Simulation summary

We ran r2SCAN on (111) cleavage through a layer of interstitial H in Rh (Fm-3m) (15.99 H atoms/nm² (1 per primitive in-plane cell), charge-neutral supercell, cleaved between atomic layers 2.19 Å apart) and found that its change in relaxed ideal work of fracture per H atom (energy at the new surface minus that in the bulk, negative if embrittling) is -0.79 eV and its change in relaxed work of separation ΔW_sep/W_sep,0 relative to the pure crystal is -44.5 %. We ran r2SCAN on cleavage through a sheet of interstitial H in the (10-10) plane of Si3N4 (P63/m) (β-Si3N4-type structure, 4.53 H per nm² or 1 per primitive cell of the plane, neutral cell, cut between atomic planes 1.24 Å apart, with Si outermost on both sides) (remark: not checked against measurements; may depend on the slab's thickness) and found that its change in relaxed ideal work of fracture per H atom (energy at the new surface minus that in the bulk, negative if embrittling) is -3.50 eV, its change in relaxed work of separation ΔW_sep/W_sep,0 relative to the pure crystal is -51.6 % and its ideal work of separation to form two relaxed surfaces is 2.38 J/m².